crystal & symmetry & case & theory & remark & formation energy [eV] \\
\hline
IrPt2S6 & C2/m & neutral Pt vacancy, 27-atom cell, from the pure elements & r2SCAN+D3(BJ)-ATM & - & 3.44 \\
Ca$_{3}$Ir$_{2}$Si$_{4}$ & #12 & neutral antisite iridium on the calcium sublattice (15-fold site), 27-atom cell, μ$_{i}$ = μ$_{i}$(pure element) & hybrid DFT (HSE06) & doubtful: it includes the strain energy of another functional's geometry & 1.92 \\
CaZrFe$_{4}$Si$_{4}$ & #123 & neutral vacancy on the silicon sublattice (4-fold site), 40-atom cell, μ$_{i}$ = μ$_{i}$(pure element) & SevenNet-l3i5 (machine-learned potential) & - & 3.30 \\
K2S2O5 & P21/m & neutral O vacancy (site 1 of 3), 36-atom cell, from the pure elements & SevenNet-0 (machine-learned potential) & - & 2.56 \\
W$_{5}$Mo$_{3}$ & #25 & neutral vacancy on the molybdenum sublattice (next to 6 Mo and 2 W), supercell of 32 atoms, under tungsten-rich conditions & BEEF-vdW & doubtful: it includes the strain energy of another functional's geometry & 3.23 \\
Ca$_{2}$SnSe$_{4}$ & #65 & neutral antisite selenium on the tin sublattice, 28-atom cell, μ$_{i}$ = μ$_{i}$(pure element) & BEEF-vdW & doubtful: it includes the strain energy of another functional's geometry & 1.74 \\
Ga$_{7}$AlN$_{6}$P$_{2}$ & #156 & neutral aluminum interstitial, 48-atom cell, μ$_{i}$ = μ$_{i}$(pure element) & optB88-vdW & doubtful: it includes the strain energy of another functional's geometry & 1.55 \\
Li3SbNi2O6 & C2/m & neutral Li-on-Ni antisite, 36-atom cell, from the pure elements & DFT (PBEsol) & - & -2.53 \\